Calculated properties

Crystal; Case; Theory; Remark; Reaction enthalpy at 298 K [eV]
overall ALD reaction Mo(PF₃)₆(g) + 9 CH₃OH(g) → Mo(s) + 9 CO(g) + 6 PH₃(g) + 18 HF(g); -; ωB97M(2) with measured sublimation enthalpies; the same calculation in ωB97M-V missed its lab check; 20.32
reaction RhCp(CO)2(g) + 5/2 N2H4(g) → Rh(s) + 5 HCN(g) + 2 CO(g) + 5 H2(g); -; ωB97M-V with measured sublimation enthalpies; this method missed its lab check; 3.93
reaction Ru(cymene)(chd)(g) + 32 O3(g) → Ru(s) + 16 CO2(g) + 11 H2(g) + 32 O2(g); chd: 1,3-cyclohexadiene, cymene: p-cymene; ωB97M(2) with measured sublimation enthalpies; the same calculation in ωB97M-V missed its lab check; -124.18
reaction IrF6(g) + (CH3)2NNH2(g) → Ir(s) + 2 HCN(g) + 6 HF(g); -; ωB97M(2) with measured sublimation enthalpies; the same calculation in ωB97M-V missed its lab check; -5.04